{"compound": "rhombohedral LaAlF₆", "space_group": "R-3, No. 148", "method": "DFT-PBEsol", "bulk elastic modulus [GPa]": 7}
{"compound": "orthorhombic ordered Hf₀.₅Ti₀.₅WO₄", "space_group": "Cmmm, No. 65", "method": "DFT-r2SCAN", "bulk elastic modulus [GPa]": 269}
{"compound": "tetragonal ordered GaP₀.₆Sb₀.₄", "space_group": "I-4m2, No. 119", "method": "PET-OMAD-S (machine-learned potential)", "bulk elastic modulus [GPa]": 65}
{"compound": "orthorhombic ordered SrS₀.₂₅Se₀.₇₅", "space_group": "Pmmm, No. 47", "method": "PET-MAD-S 1.6 (machine-learned potential)", "bulk elastic modulus [GPa]": 46}
{"compound": "HfZr2B6", "space_group": "P6/mmm", "method": "HSE12", "bulk elastic modulus [GPa]": 259}
{"compound": "tetragonal Mg₉InSi₂", "space_group": "P4/mmm, No. 123", "method": "SevenNet-0 (machine-learned potential)", "bulk elastic modulus [GPa]": 40}
{"compound": "tetragonal Pt₂AuAl", "space_group": "P4/mmm, No. 123", "method": "optB88-vdW", "bulk elastic modulus [GPa]": 195}
{"compound": "monoclinic K₃PSe₃S", "space_group": "Cm, No. 8", "method": "DFT-PBEsol", "bulk elastic modulus [GPa]": 15}
{"compound": "orthorhombic La₂Ga₂O₂Se₃S", "space_group": "Pmc2₁, No. 26", "method": "DFT-PBEsol", "bulk elastic modulus [GPa]": 76}
{"compound": "Au2Ni3AgIn2", "space_group": "C222", "method": "DFT-r2SCAN", "bulk elastic modulus [GPa]": 145}
{"compound": "Lu2PdAg", "space_group": "P4/mmm", "method": "PET-OMat-S (machine-learned potential)", "bulk elastic modulus [GPa]": 81}
{"compound": "tetragonal MoIr₅Al₄", "space_group": "P4/mmm, No. 123", "method": "PET-OMAD-S (machine-learned potential)", "bulk elastic modulus [GPa]": 246}
{"compound": "monoclinic GaSb₃SeTe₅", "space_group": "Pm, No. 6", "method": "PET-OMat-S+D3(BJ) (machine-learned potential)", "remark": "doubtful: the cell is unstable against strain in DFT", "bulk elastic modulus [GPa]": 33}
{"compound": "Hf2S", "space_group": "P63/mmc", "method": "PET-OMAD-S (machine-learned potential)", "bulk elastic modulus [GPa]": 124}
{"compound": "monoclinic NbAl₇", "space_group": "P2/m, No. 10", "method": "PET-OMAD-S (machine-learned potential)", "bulk elastic modulus [GPa]": 99}
{"compound": "CoB", "space_group": "P63/mmc", "method": "DFT-PBEsol", "bulk elastic modulus [GPa]": 303}
{"compound": "tetragonal Sc₂RuPt", "space_group": "P4/mmm, No. 123", "method": "PET-OMat-S (machine-learned potential)", "bulk elastic modulus [GPa]": 138}
{"compound": "rhombohedral TiNbC", "space_group": "R3m, No. 160", "method": "PET-OMAD-S (machine-learned potential)", "bulk elastic modulus [GPa]": 165}
{"compound": "trigonal Pb₂NiF₆", "space_group": "P-3, No. 147", "method": "rVV10", "bulk elastic modulus [GPa]": 76}
{"compound": "rhombohedral SrCd₂TeO₆", "space_group": "R-3, No. 148", "method": "DFT-PBEsol", "bulk elastic modulus [GPa]": 116}
{"compound": "monoclinic Al₂B₄As₅P", "space_group": "Cm, No. 8", "method": "PET-OMat-S (machine-learned potential)", "bulk elastic modulus [GPa]": 96}
{"compound": "RuNiCu", "space_group": "I4mm", "method": "DFT-PBEsol", "bulk elastic modulus [GPa]": 232}
{"compound": "Ni2AgAl3", "space_group": "P4/mmm", "method": "DFT-PBEsol", "bulk elastic modulus [GPa]": 144}
{"compound": "tetragonal ordered Ga₀.₂Al₀.₈As", "space_group": "I-4, No. 82", "method": "MACE-MPA-0 (machine-learned potential)", "bulk elastic modulus [GPa]": 81}
{"compound": "tetragonal Sc₄IrAu", "space_group": "P4/mmm, No. 123", "method": "DFT-HSE06", "bulk elastic modulus [GPa]": 87}
{"compound": "monoclinic HfSn₂GeO₈", "space_group": "P2/m, No. 10", "method": "DFT-PBEsol", "bulk elastic modulus [GPa]": 209}
{"compound": "cubic Rb₂SnH₆", "space_group": "Fm-3m, No. 225", "method": "DFT-PBEsol", "bulk elastic modulus [GPa]": 15}
{"compound": "tetragonal Ni₂AuGa", "space_group": "P4/mmm, No. 123", "method": "SevenNet-0 (machine-learned potential)", "bulk elastic modulus [GPa]": 149}
{"compound": "Cu2ZnSiS3Se", "space_group": "Cm", "method": "DFT-PBEsol", "bulk elastic modulus [GPa]": 87}
{"compound": "ZrSn2", "space_group": "Cmcm", "method": "MACE-MPA-0 (machine-learned potential)", "bulk elastic modulus [GPa]": 95}
{"compound": "tetragonal CsNaCdS₂", "space_group": "I-4m2, No. 119", "method": "LDA+U", "bulk elastic modulus [GPa]": 29}
{"compound": "monoclinic NaNb₃O₈", "space_group": "C2/c, No. 15", "method": "DFT-PBEsol", "bulk elastic modulus [GPa]": 105}